We ran rev-vdW-DF2 on a two-dimensional crystal of SnBiSbTe4 (space group R3m) (1 layer) and found that its E_form is -0.16 eV/atom.

We ran DFT-PBEsol on a neutral arsenic-on-gallium antisite (site 5 of 5) in Ga7AlAs8 (space group Pm) (32-atom cell, from the pure elements) and found that its formation energy E_f is 1.94 eV.